{"formula": "ordered Hf0.5Zr0.5O2", "sg": "Pc", "case": "Zn substitutional on Hf, polar orthorhombic phase, Hf and Zr in alternate (001) planes, charge -1, spin 1/2, about C1 symmetry, nucleus: O with 2 Zr at 2.05 to 2.14 Å and 1 Hf at 2.15 Å, 2.77 Å from the atom with the most spin", "xc": "PBEsol on HSE06 geometries", "remark": "this charge is never the stable one", "isotropic ¹⁷O hyperfine coupling a [MHz]": -4.10, "axial ¹⁷O hyperfine coupling b (A∥ = a + 2b) [MHz]": -4.96, "quadrupole coupling eQVzz/h of ¹⁷O [MHz]": 1.94, "net spin on the atom (in its Voronoi cell) [electrons]": 0.030}
{"formula": "corundum (Al2O3)", "case": "C–Y complex (C_O–Y_Al), charge +3, spin 1/2, about C1 symmetry, nucleus: O with 3 Al at 1.81 to 1.92 Å and 1 Y at 2.48 Å, 2.6 Å from the atom with the most spin", "xc": "DD-PBE0 on HSE06 geometries", "isotropic ¹⁷O hyperfine coupling a [MHz]": -8.08, "axial ¹⁷O hyperfine coupling b (A∥ = a + 2b) [MHz]": -3.73, "quadrupole coupling eQVzz/h of ¹⁷O [MHz]": 2.63, "net spin on the atom (in its Voronoi cell) [electrons]": 0.023}
{"formula": "HfSiO4", "sg": "I41/amd", "case": "Al on Si's site next to a vacancy of O, charge 0, spin 1/2, about Cs symmetry, nucleus: O with 1 Al at 1.72 Å and 2 Hf at 2.04 to 2.20 Å, 1.72 Å from the atom with the most spin, mean of 2 alike", "xc": "DFT-HSE06", "isotropic ¹⁷O hyperfine coupling a [MHz]": -14.5, "axial ¹⁷O hyperfine coupling b (A∥ = a + 2b) [MHz]": -3.78, "quadrupole coupling eQVzz/h of ¹⁷O [MHz]": 1.66, "field-gradient asymmetry η": 0.03, "net spin on the atom (in its Voronoi cell) [electrons]": 0.023, "net s spin on the atom (in its PAW sphere) [electrons]": 0.002}
{"formula": "baddeleyite (ZrO2)", "case": "Al–vacancy complex (Al_Zr–V_O), charge +2, spin 1/2, on the O site with 3 Zr at a mean 2.09 Å, about C1 symmetry, nucleus: O with 1 Al at 1.86 Å and 1 Zr at 2.15 Å, with the most spin", "xc": "DD-PBE0 on HSE06 geometries", "isotropic ¹⁷O hyperfine coupling a [MHz]": -47.6, "axial ¹⁷O hyperfine coupling b (A∥ = a + 2b) [MHz]": -122, "quadrupole coupling eQVzz/h of ¹⁷O [MHz]": -12.3, "net spin on the atom (in its Voronoi cell) [electrons]": 0.797}
{"formula": "beta-Ga2O3", "case": "Fe–Li complex (Fe_Ga–Li_Ga), charge -2, spin 5/2, on the Ga site with 6 O at a mean 2.00 Å and the Ga site with 6 O at a mean 2.00 Å, about C1 symmetry, nucleus: O with 3 Ga at 1.85 to 2.11 Å and 1 Fe at 2.08 Å, 2.08 Å from the atom with the most spin", "xc": "PBEsol on HSE06 geometries", "isotropic ¹⁷O hyperfine coupling a [MHz]": -10.1, "axial ¹⁷O hyperfine coupling b (A∥ = a + 2b) [MHz]": -3.02, "quadrupole coupling eQVzz/h of ¹⁷O [MHz]": -2.92, "net spin on the atom (in its Voronoi cell) [electrons]": 0.096}
{"formula": "alpha-quartz SiO2", "sg": "P3221", "case": "Ge on Si's site next to S on O's site, charge -1, spin 1/2, about C1 symmetry, nucleus: O with 2 Si at 1.60 to 1.62 Å, 4.24 Å from the atom with the most spin", "xc": "DFT-HSE06", "remark": "a lower, rearranged state exists", "isotropic ¹⁷O hyperfine coupling a [MHz]": -6.66, "axial ¹⁷O hyperfine coupling b (A∥ = a + 2b) [MHz]": -1.11, "quadrupole coupling eQVzz/h of ¹⁷O [MHz]": -5.01, "field-gradient asymmetry η": 0.39, "net spin on the atom (in its Voronoi cell) [electrons]": 0.007, "net s spin on the atom (in its PAW sphere) [electrons]": 0.001}
{"formula": "HfO2", "sg": "Pca21", "case": "N–Sc complex (N_O–Sc_Hf), charge +1, spin 1/2, on the O site with 3 Hf at a mean 2.10 Å, about C1 symmetry, nucleus: O with 1 N at 1.39 Å, 2 Hf at 2.20 to 2.41 Å and 1 Sc at 2.27 Å, 1.39 Å from the atom with the most spin", "xc": "PBEsol on HSE06 geometries", "remark": "the electron may be partly the host's own", "isotropic ¹⁷O hyperfine coupling a [MHz]": -4.36, "axial ¹⁷O hyperfine coupling b (A∥ = a + 2b) [MHz]": -23.3, "quadrupole coupling eQVzz/h of ¹⁷O [MHz]": -10.4, "net spin on the atom (in its Voronoi cell) [electrons]": 0.137}
{"formula": "rutile GeO2", "case": "Mo substitutional on Ge, charge +1, spin 1/2, about D2h symmetry, nucleus: O with 2 Ge at 1.89 to 1.94 Å and 1 Mo at 1.94 Å, 1.94 Å from the atom with the most spin, mean of 4 alike", "xc": "DFT-HSE06", "isotropic ¹⁷O hyperfine coupling a [MHz]": 5.09, "axial ¹⁷O hyperfine coupling b (A∥ = a + 2b) [MHz]": -3.47, "quadrupole coupling eQVzz/h of ¹⁷O [MHz]": 3.78, "field-gradient asymmetry η": 0.89, "net spin on the atom (in its Voronoi cell) [electrons]": 0.023, "net s spin on the atom (in its PAW sphere) [electrons]": -0.001}
{"formula": "bixbyite Y2O3", "case": "Si–vacancy complex (Si_Y–V_O), charge +2, spin 1/2, on the Y site with 6 O at a mean 2.28 Å, about C1 symmetry, nucleus: O with 1 Si at 1.68 Å and 3 Y at 2.51 to 2.80 Å, 4.21 Å from the atom with the most spin", "xc": "DFT-HSE06", "isotropic ¹⁷O hyperfine coupling a [MHz]": -11.5, "axial ¹⁷O hyperfine coupling b (A∥ = a + 2b) [MHz]": -1.72, "quadrupole coupling eQVzz/h of ¹⁷O [MHz]": -4.11, "field-gradient asymmetry η": 0.45, "net spin on the atom (in its Voronoi cell) [electrons]": 0.030, "net s spin on the atom (in its PAW sphere) [electrons]": 0.001}
{"formula": "MgO", "sg": "Fm-3m", "case": "Ga on Mg's site next to N on O's site, charge -1, spin 1/2, about C4v symmetry, nucleus: O with 5 Mg at 2.02 to 2.11 Å and 1 Ga at 2.22 Å, 2.22 Å from the atom with the most spin, mean of 4 alike", "xc": "PBEsol on HSE06 geometries", "remark": "this charge is never the stable one", "isotropic ¹⁷O hyperfine coupling a [MHz]": -91.9, "axial ¹⁷O hyperfine coupling b (A∥ = a + 2b) [MHz]": -7.15, "quadrupole coupling eQVzz/h of ¹⁷O [MHz]": -0.95, "net spin on the atom (in its Voronoi cell) [electrons]": 0.057}